First-principles data

Q: What does revM11 give for Cd2SiTe4 [No. 121]?
A: The theoretical Eg^dir is 6.297 eV.

Task: estimate the GGA-PBEsol result for KBiSn2O6 [P4mm] (remark: without LO-TO splitting).
Answer: top zone-centre optical mode 737 cm^-1

Task: estimate the GGA-PBEsol result for MgZnTl2F6 [No. 225].
Answer: VRH shear modulus G 34.22 GPa, Hill-averaged Young's modulus 89.84 GPa, ω_max(Γ) of the simulation cell 458.7 cm^-1, mixing enthalpy with respect to Pm-3m MgTlF3 and Pm-3m ZnTlF3 1.403 meV atom⁻¹, Hill-averaged Poisson ratio 0.313 and speed of sound (longitudinal, polycrystalline) 4.119 km s⁻¹

Q: What does r2SCAN meta-GGA give for CaLaPtCu [No. 156]?
A: The basal-plane ρλ is 27.83 10⁻¹⁶ Ω m² and the ρλ along the c-axis is 16.08 10⁻¹⁶ Ω m².

Task: estimate the r2SCAN meta-GGA result for HfZn3Ga3 [No. 166].
Answer: electron-phonon resistivity at 300 K 21.1 μΩ-cm

Q: What does r2SCAN+D3(BJ)-ATM give for Mg2Zn4Se4STe [P1] (remark: doubtful: it includes the strain energy of another functional's geometry)?
A: The ΔEf is -1.01 eV/atom.

Task: estimate the HSE03 result for InAl4Sb5 [No. 119] ((001) in-plane biaxial strain of -2.4%, no out-of-plane cell relaxation).
Answer: theoretical energy band gap 1.39 eV

Q: What does r2SCAN meta-GGA give for RhPd [No. 156]?
A: The basal-plane ρλ is 5.214 10⁻¹⁶ Ω m² and the ρλ along the c-axis is 9.599 10⁻¹⁶ Ω m².

Task: estimate the MACE-MPA-0 (machine-learned potential) result for LiSrZnF6 [P312] (+1.5% biaxial strain in the (0001) plane).
Answer: minimum optical phonon frequency ω_min at the Γ point (imaginary modes negative) 85.06 cm^-1

Q: What does HSE06+D3 give for ZrSnSSe3 [No. 156] (at 0.5 GPa)?
A: The lattice parameter a is 3.755 Å, the lattice parameter c is 12.28 Å, the density ρ is 5.301 g/cm3, the nearest-neighbor distance averaged over all atoms is 2.643 Å, the shortest S–X distance (X in the first shell) is 2.562 Å and the maximum first-shell bond length around sulfur is 2.562 Å.

Task: estimate the HSE06 hybrid DFT result for Cs2AgBr [No. 160] (constrained to the Cs2AgCl lattice).
Answer: theoretical energy band gap 1.82 eV

Task: estimate the GGA-PBEsol result for tin dioxide [No. 61].
Answer: minimum optical phonon frequency ω_min at the Γ point (imaginary modes negative) 85.37 cm^-1

Q: What does GGA-PBEsol give for WMoRu4Ir2 [No. 38] (remark: without LO-TO splitting)?
A: The top zone-centre optical mode is 246 cm^-1.

Q: What does r2SCAN meta-GGA give for Li2Ga2Se3Te [No. 5]?
A: The mean atomic volume is 24.9 Å^3/atom.

Q: What does TASK give for Zn2GeSiP4 [I-4]?
A: The theoretical Eg^dir is 2.147 eV.

Q: What does HSE06 hybrid DFT give for Ga5PAs2Sb2 [No. 44]?
A: The ΔEf is -0.34 eV/atom.